We ran HSE06 ΔSCF on r2SCAN+rVV10 geometries on a Cl atom (in Cl3Zr; bonded to Zr) of reacted ZrCl4 (split into Cl3Zr (on Hf and O) and Cl (on Hf)) on hydroxylated monoclinic HfO2(-111), with 2.3 terminal OH and 2.3 bridging OH per nm² (coverage 0.76 per nm²) (remark: not checked against measurements; other products may be lower) and found that its Cl 2p3/2 binding energy minus that of Cl bonded to Zr in gaseous ZrCl<sub>4</sub> is -2.69 eV.